Within HSE06, Mn substituting for Sn (MnSn) in rutile SnO<sub>2</sub> (charge +1, spin 2, about C2v symmetry, nucleus: Sn with 6 O at 2.05 to 2.11 Å, 3.59 Å from the atom with the most spin, mean of 2 alike) is found to have a net spin on the atom (in its Voronoi cell) of 0.002 electrons, a net s spin on the atom (in its PAW sphere) of 0.001 electrons and a net p spin on the atom (in its PAW sphere) of 0.001 electrons.

the transition state of the gas-phase protolysis Sn(OH)Cl3 + H2O → Sn(OH)2Cl2 + HCl (singlet path) was studied in ωB97X-D3(BJ), where its H-Cl distance (forming bond) equals 1.49 Å and its H-Cl Mayer bond order (forming bond) equals 0.60.

Be on B's site next to Mg on B's site in BN [F-43m] (charge -1, spin 1/2, about Cs symmetry, nucleus: Mg with 4 N at 1.82 to 1.85 Å, part of the defect, 1.85 Å from the atom with the most spin) was studied in r2SCAN on HSE06 geometries, where its quadrupole coupling eQVzz/h of ²⁵Mg equals 12.0 MHz and its net spin on the atom (in its Voronoi cell) equals 0.030 electrons.

the reaction Co(tmeda)Cl2* → Co(CH3N(CH3)CH2CHN(CH3)CH3)Cl2* + H* on Si-terminated CoSi2(111) precovered with 6.1 I per nm² (1.49 nm² cell, tmeda: tetramethylethylenediamine) was studied in harmonic transition-state theory on RPBE//rev-vdW-DF2 (remark: the barrier may be too high, as the path starts above the reactants' lowest state; the layer rearranges into a higher form than its reference, and a lower one may exist; the search may have missed a lower arrangement of the layer; may be too fast, as any rise to the separated fragments isn't counted), where its log10 of the reaction probability per collision from the gas (300 °C, if the layer doesn't block it) equals -45.2.

Within r2SCAN, near-interfacial V_O in an amorphous SiO<sub>2</sub>/InGaZnO<sub>4</sub> bilayer, both layers amorphous (0.8 Å into the amorphous InGaZnO4 from interface 1, total charge +2, reaction: among the atoms of H in the O vacancy + H on a nearby anion, a step that breaks Zn-O, Zn-O, O-H and Si-H and forms Ga-O, Zn-O, Zn-O, O-H and Si-H) (remark: one path at one site in one model; an end point may not be fully relaxed; only one step of a longer route, starting from an intermediate; the reactants have a lower arrangement; not checked against measurements) is found to have a reaction energy (final less initial state) of 0.06 eV.

The reaction I* + H* → HI(g) (recombinative desorption) at the two atoms of one dimer (Ge-I and Sn-H) on otherwise Cl-saturated Ge(001)(2×1) (lateral cell area of 2.56 nm²) was studied in transition-state theory on RPBE//r2SCAN+rVV10 (remark: r2SCAN+rVV10 missed its lab check on barriers; the products lie above the transition state), where its log10 of the rate constant of crossing the barrier in s⁻¹ (300 °C) equals 5.6, its log10 of the rate constant of crossing the barrier in s⁻¹ (400 °C) equals 6.7 and its log10 of the rate constant of crossing the barrier in s⁻¹ (500 °C) equals 7.5.

A W atom (bonded to 6 Cl, and to Rh of the surface) of intact adsorbed WCl6 on clean (111) surface of rhodium (coverage 1.01 × 10¹⁴ cm⁻²) was studied in r2SCAN ΔSCF on r2SCAN+rVV10 geometries (remark: its lab check passed, but had no case like this; its calibration, in a metal, may not carry over; at best metastable, as a reacted form is lower; less sure for a transition metal in a compound), where its core-level W 4f7/2 binding energy (from the Fermi level, calibrated to one measured line) equals 32.47 eV.

CH3CHOH adsorbed on Ir(111) precovered with 2.5 Me-amd per nm² (1.61 nm² cell, Me-amd: N,N'-dimethylacetamidinate) was studied in optB88-vdW//rev-vdW-DF2 (remark: the same calculation in rev-vdW-DF2 missed its lab check on clean surfaces; the clean surface's cell may differ in width), where its change in adsorption energy from the clean surface (positive if weaker) equals 0.12 eV.

B on Si's site with added H near the interface of nitrided SiO2 on 4H-SiC(11-20) (1.9 Å into the 4H-SiC from interface 1) was studied in HISS (remark: one site in one model; the same calculation in HSE06 missed its lab check), where its transition level above valence band of 4H-SiC (+1/0) equals 0.03 eV.

A Zn atom (bonded to 5 O at 1.97 to 2.19 Å) in amorphous mixed oxide of indium, gallium and zinc in the atomic proportions 2:3:1 (defect-free, melt-quenched sample 6) was studied in r2SCAN (remark: such values missed their lab check; a learned potential made the glass), where its quadrupole coupling C_Q of ⁶⁷Zn equals 14.5 MHz and its field-gradient asymmetry η equals 0.65.

Zn substituting for In (ZnIn) in bixbyite In<sub>2</sub>O<sub>3</sub> [#206] (In site in a shell of 6 O, mean radius 2.19 Å, charge states +1 and 0 with net moments of 2 μB and 1 μB respectively) was studied in r2SCAN (remark: the same atoms are lower as another defect; the host also self-traps holes; from an extrapolated curve; such barriers missed their lab check, and real ones can be far lower), where its Marcus capture barrier (hole capture at charge 0) equals 0.08 eV.

Within r2SCAN, a Ga atom (bonded to 4 O; 2.65 Å from the defect) at an O vacancy with one H 2.2 Å away (charge -1; as H on metal; the missing O was bonded to 2 Ga and 1 Zn; the metals nearest to the vacant site are Ga at 1.2 Å, Zn at 1.9 Å, Ga at 2.4 Å, Ga at 2.7 Å and Zn at 3.1 Å) in amorphous Ga-Zn oxide (Ga:Zn = 2:1) (remark: such values missed their lab check; a learned potential made the glass; metals trap two of the electrons) is found to have a quadrupole coupling C_Q of ⁷¹Ga of 19.0 MHz and a field-gradient asymmetry η of 0.46.

initially bare rutile-phase GeO<sub>2</sub>(110) with O replaced by Cl (2 Cl per O) at an areal density of 1.9 O nm⁻² (A = 1.07 nm² per surface cell) was studied in r2SCAN+rVV10 (remark: sensitive to the slab's thickness), where its number of broken back bonds in the cell equals 0.

The reaction Si-O + HCl → Si-Cl + H-O of one molecule with one Si-O bond in SiO<sub>2</sub> in a low-density amorphous state (3 typical bonds, averaged) was studied in rev-vdW-DF2 on r2SCAN+rVV10 geometries (remark: barely checked against measurements; the glass is a bond-switching model; probably about 0.2 eV too low, to judge by coupled cluster on molecules), where its transition-state energy (relative to the free gas and the empty glass) equals 1.63 eV and its activation barrier (from the molecule's lowest state beside the bond) equals 1.94 eV.

Within HSE06, an Al–N defect pair (AlLa–NO) in hexagonal La<sub>2</sub>O<sub>3</sub> [#164] (charge 0, spin 1/2, on the O site with 6 La at a mean 2.73 Å, about Cs symmetry, nucleus: O with 1 Al at 1.80 Å and 3 La at 2.55 to 2.66 Å, 3.2 Å from the atom with the most spin, mean of 2 alike) (remark: this charge is never the stable one) is found to have an isotropic ¹⁷O hyperfine coupling a of -4.40 MHz, an axial ¹⁷O hyperfine coupling b (A∥ = a + 2b) of -2.94 MHz, a quadrupole coupling eQVzz/h of ¹⁷O of -1.54 MHz, a field-gradient asymmetry η of 0.36, a net spin on the atom (in its Voronoi cell) of 0.018 electrons and a net s spin on the atom (in its PAW sphere) of 0.001 electrons.

An O atom (bonded to 3 In; 2.70 Å from the defect) at an O vacancy (charge +2; the missing O was bonded to 4 In; nearest metals In at 2.3 Å, In at 2.5 Å, In at 2.5 Å, In at 3.1 Å and In at 3.6 Å) in amorphous mixed oxide of indium, gallium and zinc in the atomic proportions 10:1:1 was studied in r2SCAN (remark: not checked against measurements; a learned potential made the glass; without the cell's charged background, about 0.2 eV higher per unit of positive charge; with the core hole its sign may differ), where its initial-state O 1s binding-energy shift (relative to its element's mean in the defect-free film) equals -0.26 eV and its initial-state O 1s binding-energy shift (relative to the same atom without the defect) equals 0.08 eV.